Compound; Symmetry; System; Functional; Result
rhombohedral In4GaAsBi4; R3m; -; GGA-PBEsol; energy of formation 0.03 eV/atom
monoclinic N2SeS2O2; C2/c; under 1 GPa; HSE06+D3(BJ); volume 16.7 Å³/atom